Compound  Space group  Case  Theory  Remark  Result
Ba2Ca2Cu2Ga2O6SeS  Pmma  (001) surface  r2SCAN+rVV10  -  semilocal IP 1.60 eV; electron affinity (semilocal DFT) 0.25 eV
Zr13Hg6N8  P-3m1  -  DFT-PBEsol  -  bulk modulus 156 GPa
Al1 Ca4 Si3  Imm2, #44  -  DFT-PBEsol  -  average energy of a set of vacancies 1.60 eV
SmNiSb2  P4/nmm  (001) surface  RPBE  on the Sm side of (001), nearest to Ni and Sm  RPBE dissociative adsorption energy of CO (adjacent fragments) 0.24 eV
Au5 In1 Mn1  Cm, #8  -  DFT-r2SCAN  -  volume per atom 17.9 Å³ per atom
Fe1 Mo17 Ni1 S39 Ti3(001)  P1, #1  -  RPBE  relaxed again to a c axis 6% longer than its try's  adsorption energy of atomic hydrogen at the GGA-RPBE level -0.13 eV; RPBE Ead(OH) -0.01 eV; RPBE adsorption energy difference ΔE_H − ΔE_OH -0.12 eV
Cu1 Na2 P1  Cmcm, #63  -  DFT-r2SCAN  -  ρ 3.02 g/cm³; formation energy ΔEcp relative to the most competing phases -38 meV/atom; cohesive energy per atom 2.84 eV atom⁻¹
Mg4Zn2As2Te3  I-4m2  neutral Te vacancy  r2SCAN+rVV10  -  change in net magnetic moment per vacancy 0.00 Bohr magnetons
SrCa2O3  C2/m  -  DFT-r2SCAN  -  E_f -3.12 eV atom⁻¹
In7 P5 Te3  R3m, #160  -  r2SCAN+rVV10  -  shallow-donor binding energy in the hydrogenic effective-mass approximation 7.3 meV; orbit radius of a donor electron in the hydrogenic model 74.5 angstrom; ε_static (point-charge screening) 13.3
magnesium carbonate (MgCO3)  Pnma, #62  (100) facet  r2SCAN+rVV10  about 0.6 eV less on a face of like energy  semilocal IP 7.47 eV; electron affinity (semilocal DFT) 2.10 eV
C11 In1 K19 N22 Sn1(1-20)  P1, #1  -  r2SCAN+rVV10  -  surface energy γ 0.38 J/m2
MgB2S4  P42/m  -  r2SCAN+rVV10  -  magnetization M 0.00 Bohr magnetons per atom
Al2 O4 V1  P4122, #91  start: r²SCAN  G0W0 from r2SCAN  -  Eg (G0W0/r2SCAN) 3.13 eV; minimum spin-conserving direct band gap (r2SCAN+G0W0) 3.13 eV; spin splitting of the conduction band edge (r2SCAN+G0W0) 0.00 eV; energy separation between the spin-up and spin-down valence band maxima in single-shot GW starting from r2SCAN 0.00 eV
Al1 Ni1 Si1(0001)  R-3m, #166  NSP calculation  DFT-r2SCAN  -  surface energy γ 1.42 J/m2
Ir3 Mn2 Pd2(001)  I4/mmm, #139  -  DFT-r2SCAN  on (001), next to Pd  ΔE‡_diss from H2O(g) (r²SCAN) 0.87 eV; dissociation barrier of adsorbed H2O (r2SCAN) 1.18 eV; r2SCAN saddle-point energy for H2O dissociation 0.87 eV; final-state energy for H2O dissociation onto adjacent sites (r2SCAN) 0.20 eV
Ag2BiBr2F3  P-1  (001) surface  DFT-r2SCAN  -  surface energy γ 0.11 J/m2
CrSi2-type tantalum digermanide  -  -  r2SCAN+rVV10  -  modulus of elasticity in shear 121 GPa; elastic modulus (E) 293 GPa
Ta2FeIrGeSb  Pmn21  -  r2SCAN+rVV10  -  ρ 12.77 g/cm³; formation energy ΔEcp relative to the most competing phases 17 meV/atom; cohesive energy per atom 6.43 eV atom⁻¹
K2Mg[B6O7(OH)6]2·4H2O  P-1, #2  -  DFT-r2SCAN  -  volume per atom 9.1 Å³ per atom
α-quartz silicon(IV) oxide  -  H interstitial  r2SCAN, against HSE06's band edges  -  donor transition level below the conduction band minimum 2.72 eV; acceptor ionization energy ΔEA from the valence band edge 5.06 eV; depth of the defect's deepest level from the nearer band edge 2.72 eV; defect formation energy of the +1 hydrogen interstitial at the valence band edge with respect to gaseous H2 -2.02 eV
ZnGa17N18  Cm  -  DFT-r2SCAN  the magnetic order is undecided  magnetization M 0.00 Bohr magnetons per atom
ordered ZrGe0.75Si1.25  Amm2, #38  -  DFT-r2SCAN  -  modulus of elasticity in shear 93 GPa; elastic modulus (E) 223 GPa
Ti2PSe2  R-3m  -  DFT-PBEsol  -  bulk modulus 52 GPa
cubic trimagnesium diarsenide  Ia-3, #206  -  a learned potential, on slabs that it relaxed and DFT didn't  -  average surface energy of the equilibrium crystal shape from slabs relaxed with a machine-learned potential rather than DFT 0.67 J/m2; percentage area of the dominant form in the equilibrium habit, from slabs optimised with a machine-learned interatomic potential and not DFT 98 %; flatness of the equilibrium crystal shape from slabs relaxed with a machine-learning potential rather than DFT 1; elongation of the Wulff construction from slabs optimized with a machine learning interatomic potential but not with DFT 1; equilibrium morphology sphericity (slabs optimised by ML potential, not by DFT) 0.86
Bi1 La1 O1 Se2  P4/nmm, #129  -  vdW-DF-cx  -  volume per atom 24.6 Å³ per atom
Pd5AuSn2  Pbam  -  DFT-r2SCAN  -  ρ 12.23 g/cm³; formation energy ΔEcp relative to the most competing phases 15 meV/atom; cohesive energy per atom 4.24 eV atom⁻¹; electronic density of states at the Fermi level N(EF) 0.40 per eV per atom
Ba1 Sn1 Te2  R-3m, #166  -  r2SCAN+rVV10  -  mean specific surface energy of the Wulff polyhedron 0.34 J/m2; Wulff shape flatness 1.1; elongation of the Wulff shape 1; sphericity Ψ of the equilibrium particle shape 0.90; energy of formation of a 5 nm nanocrystal -1.019 eV atom⁻¹
CuMgTe2Se2O10  P-1  -  r2SCAN+U+rVV10  -  ρ 5.10 g/cm³; formation energy ΔEcp relative to the most competing phases 26 meV/atom
F2 Ir1 N4  I41/a, #88  -  r2SCAN+rVV10  -  magnetization M 0.00 Bohr magnetons per atom
Cu1 Na1 S4 Si1 Zn1(101)  I-4, #82  -  DFT-r2SCAN  may be polar  surface energy γ 0.42 J/m2
Co3Be2Al  P-3m1  (11-20) surface, no spin  DFT-r2SCAN  -  electron work function 4.89 eV